First-principles data

Ni2Ag2F7 (C2/m) / r2SCAN / net spin moment: 0.19 μB per atom
NiZrF6 (Fm-3m, No. 225) / PBEsol / net spin moment: 0.25 μB per atom
Mg3Cu5O8 (Pm, No. 6) / PBEsol / net spin moment: 0.13 μB per atom
Mn7Zn6Ge2 (Fd-3m) / PBE / net spin moment: 1.38 μB per atom
Ba2SrIrO6 (Fm-3m, No. 225) / r2SCAN (remark: not the ground state) / net spin moment: 0.00 μB per atom
Y6CoBr10 (P-1), -2% uniaxial strain along [100] / PBEsol (remark: doubtful: the cells may differ in a second way, such as a distortion that only some of them made, so their differences needn't come from the stated change) / net spin moment: 0.03 μB per atom
MnCl2 (C2/m, No. 12), +2% uniaxial strain along [100] / HSE06 / net spin moment: 0.00 μB per atom
Sr3CuCrO6 (C2/c, No. 15) / PBE+U / net spin moment: 0.00 μB per atom